DFT results

Crystal; Symmetry; Functional; Result
AlRhHf; Pnma; r2SCAN; "interband ε2 (3 eV) 17; interband ε2 (5 eV) 9.2"
RuY2B10; Pbam; r2SCAN; "interband ε2 (3 eV) 11; interband ε2 (5 eV) 9.5"
RhNi4La2Sb3; P-4m2; r2SCAN; "interband ε2 (3 eV) 11; interband ε2 (5 eV) 8.9"
Ir2TaZrSr; I-4m2; r2SCAN; "interband ε2 (0.5 eV) 49; interband ε2 (0.75 eV) 41; interband ε2 (1 eV) 24; interband ε2 (1.25 eV) 14; interband ε2 (1.5 eV) 13; interband ε2 (2 eV) 13"